formula & space group & case & functional & remark & result \\
\hline
Au3 W5 & Im$\bar{3}$m & - & PBE & - & N(E) within ~0.4 eV of E$_F$ 1.024 states/eV per atom; Γ-point frequency of the computational cell's topmost phonon branch 186.0 1/cm \\
Co1 Ni1 Pt2 Si4 & Pm & - & r2SCAN & - & N(E) within ~0.4 eV of E$_F$ 0.263 states/eV per atom \\
La1 Ru3 Si2 & P6/mmm & Ca substitutional on La, site fraction 1/6 & PBEsol & doubtful: the cells may differ in a second way, such as a distortion that only some of them made, so their differences needn't come from the stated change & N(E) within ~0.4 eV of E$_F$ 0.853 states/eV per atom \\
TaNbC2 & P-6m2 & - & PBEsol & - & N(E) within ~0.4 eV of E$_F$ 0.423 states/eV per atom \\
ordered VSSe$_{0.5}$Te$_{0.5}$ & P3m1 & - & LDA & - & N(E) within ~0.4 eV of E$_F$ 0.684 states/eV per atom; electron spin polarization in an energy window around E$_F$ -18.62 %; highest spin moment of any atom 0.831 μB \\
Cu1 O3 Sr2 & Immm & - & PBE & - & N(E) within ~0.4 eV of E$_F$ 0.132 states/eV per atom \\
Pt & - & - & LDA & doubtful & N(E) within ~0.4 eV of E$_F$ 1.455 states/eV per atom \\
C1 Hf3 N3 Zr1 & Pmm2 & - & r2SCAN & - & N(E) within ~0.4 eV of E$_F$ 0.274 states/eV per atom \\
Bi2 Pt1 & P31m & - & PBEsol & - & N(E) within ~0.4 eV of E$_F$ 0.414 states/eV per atom \\
Au5Sn & R32 & neutral Au vacancy (next to 9 Au and 3 Sn), 24-atom cell & PBE & doubtful & N(E) within ~0.4 eV of E$_F$ 0.304 states/eV per atom \\
As2 Be1 Ge1 & R3m & P substitutional on As (next to 1 Be and 3 Ge), site fraction 1/14 & LDA & - & N(E) within ~0.4 eV of E$_F$ 0.077 states/eV per atom \\
In1 Sb1 Te3 & P$\bar{1}$ & neutral Sb antisite on the Te site (next to 3 In, 2 Sb and 1 Te), supercell size: 30 atoms & PBE+D3(BJ) & - & N(E) within ~0.4 eV of E$_F$ 0.354 states/eV per atom \\
nickeline (NiAs) & P6$_3$/mmc & (11$\bar{2}$0) surface plane, 9.1-Å-thick slab & PBEsol & - & N(E) within ~0.4 eV of E$_F$ 0.583 states/eV per atom \\
Al2 Co1 Fe1 & Fm$\bar{3}$m & - & r2SCAN & doubtful & N(E) within ~0.4 eV of E$_F$ 0.566 states/eV per atom \\
Re1 S4 Ta3 Te4 & Pm & - & PBEsol & doubtful & N(E) within ~0.4 eV of E$_F$ 0.418 states/eV per atom \\
hcp Ag & P63/mmc & - & PBEsol & doubtful: the k-mesh, or the interpolation on it, may be too coarse & N(E) within ~0.4 eV of E$_F$ 0.289 states/eV per atom \\
WN & P63mc & (10-10) surface, 10.0 Å film & PBE & - & N(E) within ~0.4 eV of E$_F$ 0.603 states/eV per atom \\
Ta1 W2 & Fmmm & -1.2% in-plane biaxial strain, (001)-oriented (pseudocubic {110}) & PBE+rVV10L & - & N(E) within ~0.4 eV of E$_F$ 0.484 states/eV per atom \\
Hf1 N3 Zr2 & P$\bar{3}$m1 & Na substitutional on Hf, with 12.5% sodium & PBE & - & N(E) within ~0.4 eV of E$_F$ 0.298 states/eV per atom \\
Hf3TiN4 & Pm-3m & - & LDA & - & N(E) within ~0.4 eV of E$_F$ 0.357 states/eV per atom \\
Co4 Nb1 Ti1 & F$\bar{4}$3m & vanadium substitutional on Nb, site fraction 1/4 & PBE & - & N(E) within ~0.4 eV of E$_F$ 1.553 states/eV per atom; electron spin polarization in an energy window around E$_F$ -6.11 %; highest spin moment of any atom 0.828 μB \\
Nb1 P1 & P$\bar{6}$m2 & neutral Nb interstitial, supercell size: 36 atoms & WC & - & N(E) within ~0.4 eV of E$_F$ 0.359 states/eV per atom \\
Zr3Pd4Si2 & P-62m & - & LDA & - & N(E) within ~0.4 eV of E$_F$ 0.583 states/eV per atom \\
RuCo2PtAl4 & Cmmm & under -1.5% of biaxial strain in the (001) plane ({100} on the underlying tetragonal axes) & LDA & - & N(E) within ~0.4 eV of E$_F$ 0.340 states/eV per atom \\